gas-phase oxidative addition Ir(acac)(cod) + HCl → IrH(acac)(cod)Cl, acac: acetylacetonate, cod: 1,5-cyclooctadiene; r2SCAN-D4//ωB97X-D3(BJ) (remark: the same calculation in ωB97M-V missed its lab check on activation energies); activation enthalpy at 298 K relative to the separated reactants on the singlet surface 7.9 kJ mol⁻¹
gas-phase reaction Rh(iPr-amd)(chd) + H2 → RhH(chd) + HiPr-amd, chd: 1,3-cyclohexadiene, iPr-amd: N,N'-diisopropylacetamidinato; ωB97M-V//PBE0-D3(BJ) (remark: not checked against measurements; the saddle lies below the separated products; oxidative addition wasn't searched); HTS − ΣH(separated reactants) at 298 K, one step 59.1 kJ mol⁻¹; Gibbs free energy of activation at 298 K and 1 bar (one step, relative to separated reactants) 99 kJ mol⁻¹; Gibbs free energy of activation at 500 K and 1 bar (one step, relative to separated reactants) 127 kJ mol⁻¹; Gibbs free energy of activation at 700 K and 1 bar (one step, relative to separated reactants) 155 kJ mol⁻¹
gas-phase oxygen atom transfer reaction MoO2F2 + CO → MoOF2 + CO2; ωB97M-V//ωB97X-D3(BJ) (remark: this method missed its lab check on activation energies); enthalpy barrier at 298 K with respect to the free reactants on the triplet potential energy surface 280.3 kJ mol⁻¹
the gas-phase reaction Ru(tmm)(CO)2 + C6H5OH → RuH(OC6H5)(tmm)(CO)2, second reactant: a molecular model of a phenolic hydroxyl; surface modeled: an oxidised carbon mask, or a resist; tmm: trimethylenemethane; PBE0-D3(BJ)//ωB97X-D3(BJ) (remark: not checked against measurements; the saddle lies below the product; a lower saddle may exist); activation enthalpy at 298 K relative to the separated reactants on the singlet surface 78.8 kJ mol⁻¹
gas-phase reaction between WO2Cl2 and Si2H6 yielding the addition product W(SiH3O)2Cl2; PW6B95-D3(BJ)//ωB97X-D3(BJ) (remark: not checked against measurements; spin-contaminated; strong spin-orbit coupling is left out); activation enthalpy at 298 K relative to the separated reactants on the singlet surface 179.3 kJ mol⁻¹
gas-phase reaction Zr(tBu)(NMe2)3 → ZrH(NMe2)3 + Me2C=CH2; CCSD(T)//PBE0-D3(BJ) (remark: not checked against measurements); ΔH^‡(298 K), single step 131.0 kJ mol⁻¹
gas-phase reaction Si(NHiPr)(OMe)3 → SiH(OMe)3 + HN=CMe2; CCSD(T)//PBE0-D3(BJ) (remark: not checked against measurements); ΔH^‡(298 K), single step 308.0 kJ mol⁻¹
the gas-phase protolysis RhCl(PF3)2 + HCOOH → Rh(HCOO)(PF3)2 + HCl; r2SCAN-D4//ωB97X-D3(BJ) (remark: the same calculation in ωB97M-V missed its lab check on activation energies; the saddle lies below the separated products); activation enthalpy at 298 K relative to the separated reactants on the singlet surface -44.2 kJ mol⁻¹
the gas-phase reaction Al(N(CH3)2)2(hfac) → AlH(N(CH3)2)(hfac) + CH3NCH2, hfac: hexafluoroacetylacetonate; r2SCAN+rVV10//PBE0-D3(BJ) (remark: the same calculation in ωB97M-V missed its lab check on main-group barriers); ΔH‡_298 (single step) 208.6 kJ mol⁻¹
the gas-phase reaction SiH2(NMe2)2 + NH3 → SiH2(NH2)(NMe2) + HNMe2; PBE0-D3(BJ) (remark: not checked against measurements; the barrier from the reactants' complex may be much higher); HTS − ΣH(separated reactants) at 298 K, one step 90.9 kJ mol⁻¹; ΔS^‡ of the elementary step at 298 K and 1 bar, vs. separated reactants -169 J/(mol K)
gas-phase reaction SiCl(CH3)3 + cyclo[OSiH2OSiH2OSiH2OSiH2] → Si(CH3)3(OSiH2OSiH2OSiH2OSiH2Cl), second reactant: a molecular model of a siloxane ring of four Si; surface modeled: silica; ωB97M-V//ωB97X-D3(BJ) (remark: not checked against measurements); activation enthalpy at 298 K relative to the separated reactants on the singlet surface 127.9 kJ mol⁻¹
gas-phase reaction Al(C2H5)2Br → AlH(C2H5)Br + C2H4; PBE0-D3(BJ) (remark: the same calculation in ωB97M-V missed its lab check on main-group barriers; the saddle lies below the separated products); ΔH‡_298 (single step) 131.7 kJ mol⁻¹; entropy of activation at 298 K and 1 bar for a single step -12 J/(mol K)
the gas-phase reaction InH2(OEt) → InH + EtOH; ωB97M-V//PBE0-D3(BJ) in PySCF (remark: not checked against measurements); ΔH^‡(298 K), single step 186.1 kJ mol⁻¹
the gas-phase reaction GeCl3(O2CH) → GeHCl3 + CO2; r2SCAN-D4//PBE0-D3(BJ) (remark: not checked against measurements); ΔH^‡(298 K), single step 176.0 kJ mol⁻¹
gas-phase oxidative insertion of Rh(Me-amd)(CO)2 into SiH4 to form RhH(Me-amd)(SiH3)(CO)2, Me-amd: N,N'-dimethylacetamidinate; PW6B95-D3(BJ)//ωB97X-D3(BJ) (remark: the same calculation in ωB97M-V missed its lab check on activation energies); activation enthalpy at 298 K relative to the separated reactants on the singlet surface 47.9 kJ mol⁻¹
gas-phase reaction MoOCl4 + B(OH)(OSiH3)2 → Mo(OB(OSiH3)2)(OH)Cl4, second reactant: a molecular model of boron's hydroxyl; surface modeled: silica; PBE0-D3(BJ)//ωB97X-D3(BJ) (ωB97X-V for some structures) (remark: not checked against measurements); activation enthalpy at 298 K relative to the separated reactants on the singlet surface 108.6 kJ mol⁻¹
the gas-phase reaction SiCl3N(C(CH3)(NCH3))(CH3) → CH3NC(CH3)NCH2 + SiHCl3; ωB97M-V//PBE0-D3(BJ) (remark: this method missed its lab check on main-group barriers); ΔH‡_298 (single step) 254.9 kJ mol⁻¹
gas-phase protolysis CoCp2 + HI → CoCpI + CpH; ωB97M-V//ωB97X-D3(BJ) (remark: this method missed its lab check on activation energies); ΔH_act at 298 K (quartet PES, separated reactants as zero) 60.2 kJ mol⁻¹
gas-phase formation of MoO2(OOH)Cl and HCl from MoO2Cl2 and H2O2 by protonolysis; r2SCAN-D4//ωB97X-D3(BJ) (remark: the same calculation in ωB97M-V missed its lab check on activation energies); activation enthalpy at 298 K relative to the separated reactants on the singlet surface 22.0 kJ mol⁻¹
gas-phase ligand exchange Nb((CH3)3CN)(N(CH3)2)3 + SiH2Cl2 → Nb((CH3)3CN)(N(CH3)2)2Cl + SiH2ClN(CH3)2; r2SCAN-D4//ωB97X-D3(BJ) (remark: not checked against measurements); activation enthalpy at 298 K relative to the separated reactants on the singlet surface 1.5 kJ mol⁻¹
gas-phase reaction CH3CH(OH)CH2NCH2 → CH2CHCH2NCH2 + H2O; RPBE//PBE0-D3(BJ) (remark: the same calculation in ωB97M-V missed its lab check on main-group barriers); ΔH‡_298 (single step) 236.6 kJ mol⁻¹
gas-phase reaction Al(C2H5)I2 → AlHI2 + C2H4; ωB97M-V//PBE0-D3(BJ) (remark: this method missed its lab check on main-group barriers); ΔH‡_298 (single step) 146.0 kJ mol⁻¹
gas-phase reaction Ti(CH3CH(CH3)O)4 → Ti(CH3CH(CH3)O)3(CH3) + CH3CHO; RPBE//PBE0-D3(BJ) (remark: the same calculation in ωB97M-V missed its lab check on main-group barriers); ΔH‡_298 (single step) 221.9 kJ mol⁻¹
gas-phase reaction SnEt4 → SnHEt3 + C2H4; ωB97M(2)//PBE0-D3(BJ) (remark: not checked against measurements); ΔH^‡(298 K), single step 319.4 kJ mol⁻¹
gas-phase reaction La(tBu)3 → LaH(tBu)2 + Me2C=CH2; r2SCAN-D4//PBE0-D3(BJ) (remark: not checked against measurements; the saddle lies below the separated products); ΔH^‡(298 K), single step 46.5 kJ mol⁻¹
gas-phase abstraction Si(CH3)3(N(CH3)2) + CH3 → Si(CH3)3(N(CH2)(CH3)) + CH4; PW6B95-D3(BJ)//ωB97X-D3(BJ) (remark: the same calculation in ωB97M-V missed its lab check on activation energies); ΔH‡(298 K) relative to separated reactants on the doublet surface 20.8 kJ mol⁻¹
the gas-phase reaction Al(iPr-amd)I2 → Al(CH3)I2 + CH3CH(CH3)NCNCH(CH3)CH3, iPr-amd: N,N'-diisopropylacetamidinate; ωB97M(2)//PBE0-D3(BJ) (remark: the same calculation in ωB97M-V missed its lab check on main-group barriers; the saddle lies below the separated products; a bond opens before this saddle, over an unknown barrier); ΔH‡_298 (single step) 258.4 kJ mol⁻¹
gas-phase reaction GeH3I → GeH2 + HI; r2SCAN-D4//PBE0-D3(BJ) (remark: not checked against measurements; the saddle lies below the separated products); ΔH^‡(298 K), single step 209.1 kJ mol⁻¹
gas-phase reaction TaHF4 → TaF3 + HF; CCSD(T)//PBE0-D3(BJ) (remark: not checked against measurements; the saddle lies below the separated products); ΔH^‡(298 K), single step 268.6 kJ mol⁻¹
gas-phase reaction Hf(NHtBu)(OMe)3 → Hf(NH2)(OMe)3 + Me2C=CH2; ωB97M-V//PBE0-D3(BJ) (remark: not checked against measurements); ΔH^‡(298 K), single step 289.7 kJ mol⁻¹; single-step Gibbs free energy barrier at 298 K and 1 bar 289 kJ mol⁻¹; single-step Gibbs free energy barrier at 500 K and 1 bar 288 kJ mol⁻¹; single-step Gibbs free energy barrier at 700 K and 1 bar 287 kJ mol⁻¹
gas-phase reaction Ge(OtBu)4 + H2O → Ge(OH)(OtBu)3 + tBuOH; r2SCAN-D4//PBE0-D3(BJ) (remark: not checked against measurements; the barrier from the reactants' complex may be much higher); HTS − ΣH(separated reactants) at 298 K, one step 68.4 kJ mol⁻¹
gas-phase protolysis Ir(EtCp)(cod) + HCOOH → Ir(HCOO)(cod) + EtCpH, EtCpH: 1-ethylcyclopentadiene, cod: 1,5-cyclooctadiene; PBE0-D3(BJ)//ωB97X-D3(BJ) (remark: the same calculation in ωB97M-V missed its lab check on activation energies; the saddle lies below the separated products); activation enthalpy at 298 K relative to the separated reactants on the singlet surface 91.8 kJ mol⁻¹